Calculated properties

With PBEsol, we obtain for MgV2O6 (C2/m) a formation energy of -2.53 eV/atom. Measurements on it find a formation enthalpy of -2202 kJ/mol, or -2.536 eV/atom (298 K).
Calculations on CaZn2O3 (P3m1) with r2SCAN yield a lattice constant a of 3.371 Å and a lattice constant c of 8.315 Å.